Simulation summary

| Compound | Space group | Method | Remark | Total magnetic moment per atom [μB per atom] |
|---|---|---|---|---|
| Be15CoO16 | Cm | r²SCAN | the magnetic order is undecided | 0.1 |
| double perovskite Sr₂SmBiO₆ | - | HSE06 | 4f moments left out | 0.0 |